First-principles data

* O* on +4%-strained Ru_ML/Pd/Ru(0001): HSE06 (our DFT code) adsorption energy E_ads of O at 1/4 monolayer -4.06 eV, O adsorption energy (θ = 1/4 → 1/2 ML) -3.16 eV, adsorption energy E_ads of the O added between 1/2 and 1 ML -2.46 eV, work function shift at 1/4 ML coverage 0.12 eV
* oxygen on +8%-strained Mg_ML/Os(0001): PET-MAD (a learned potential) adsorption energy E_ads of O at 1/4 monolayer -5.26 eV, O adsorption energy (θ = 1/4 → 1/2 ML) -5.03 eV, adsorption energy E_ads of the O added between 1/2 and 1 ML -4.07 eV, perpendicular O vibrational frequency at 1/4 ML 356 cm-1
* +1%-strained rhodium (111) surface with adsorbed O atoms: the mean of r2SCAN and BEEF-vdW adsorption energy E_ads of O at 1/4 monolayer -1.96 eV, O adsorption energy (θ = 1/4 → 1/2 ML) -1.61 eV, adsorption energy E_ads of the O added between 1/2 and 1 ML -0.827 eV, work function shift at 1/4 ML coverage 0.55 eV, perpendicular O vibrational frequency at 1/4 ML 454 cm-1, energy to exchange the top two layers with adsorbed oxygen 0.00 eV atom⁻¹
* oxygen on -3%-strained Ir_ML/Os(0001): r2SCAN (VASP, free layers: 2, k points: 12, layers: 4, spin orbit: False) adsorption energy E_ads of O at 1/4 monolayer -1.49 eV, O adsorption energy (θ = 1/4 → 1/2 ML) -1.20 eV, work function shift at 1/4 ML coverage 0.47 eV, perpendicular O vibrational frequency at 1/4 ML 520 cm-1